DFT results

When BaRu2S4O2 (space group C2) is calculated with MACE-MPA-0 (machine-learned potential) (remark: doubtful: it relaxed to a cell whose proportions differ from the given one's by over 8%), the cell volume per atom is 20.7 Å³ per atom.
When Li₆S₂Se (space group I4/mmm, no. 139) is calculated with DFT (PBEsol), the calculated direct band gap is 3.292 eV.